We ran PBE on Ba2LaNi3O7 (No. 47) and found that its heat of formation is -1.8 eV/atom.

We ran r2SCAN on K4AgAuP2 (No. 8) (remark: doubtful: it includes the strain energy of another functional's geometry) and found that its heat of formation is -0.5 eV/atom.